crystal & system & theory & remark & result \\
\hline
amorphous SiO2 with 4.1 Si-CH3 per nm² & reaction Hf(MeCp)2Me(OMe) → Hf(MeCp)2(OMe)* + Me* (opening one of the surface's Si-O bonds; Hf(MeCp)2Me(OMe) = methoxo(methyl)bis(methylcyclopentadienyl)hafnium), 1.45 nm² cell & rev-vdW-DF2//r2SCAN+rVV10 & r2SCAN+rVV10 missed its lab check on barriers; a lower path may exist; may include the release of crowding strain; one patch of a glass that a learned potential made; the slab may have a lower form & activation barrier from the adsorbed state 2.05 eV; transition-state energy relative to the separated reactants 1.39 eV \\
bare p(2×2) reconstruction of Si(100), dimers buckled & reaction SiMe3(NMe2) → SiMe3* + NMe2* (dissociative adsorption), in-plane supercell area 1.18 nm² & RPBE//r2SCAN+rVV10 & r2SCAN+rVV10 missed its lab check on barriers & activation energy from the adsorbed state 0.63 eV; transition-state energy relative to the separated reactants 0.44 eV; reverse reaction barrier 1.66 eV \\